Computed values

crystal, symmetry, case, theory, result
BaCuTiO4, "I4mm, no. 107", 8 GPa, DFT (PBEsol), lattice constant a 3.667 Å; length of lattice vector c 12.38 Å; ρ 6.237 g/cm³; average distance from each atom to its closest neighbor 2.012 Å; mean bond length between the Ti site and its 4 nearest neighbours 2.004 Å
NaYAsBr, R3m, -1% biaxial strain in the (0001) plane, DFT-LDA, lattice constant a 4.082 Å; length of lattice vector c 20.79 Å; ρ 4.429 g/cm³; average distance from each atom to its closest neighbor 2.830 Å; smallest first-neighbour distance of yttrium 2.711 Å; longest Y bond length in the first coordination shell 3.038 Å